compound; space group; method; volume [Å³ per atom]
Zn3O; P2221; r2SCAN; 13.0
La2SnO5; Pccn, No. 56; r²SCAN+rVV10; 13.8
Pt4Ge5; P21/m; r2SCAN; 17.4
Ti5Nb2Mn9Zn2; C2, No. 5; r2SCAN; 15.1